Calculated properties

crystal	system	functional	remark	ω_harm [cm⁻¹]
hydroxylated (101) face of α-cristobalite SiO2 with 4.9 OH nm⁻² present as single silanols	band of the O-H stretch of weakly hydrogen-bonded OH bonded to Si (one mode per cell) at the reacting site before the step O-Hf(C5H5)(NMe2)(OH)* + H2O → O-Hf(C5H5)(OH)2* + HNMe2 (earlier: HfCp(NMe2)3 binds at O-H and loses NMe2 as HNMe2, then H2O replaces the grafted group's NMe2 with OH, releasing HNMe2), 1.6 nm² cell	DFT (PBEsol)	such values missed their lab check in r2SCAN+rVV10	3527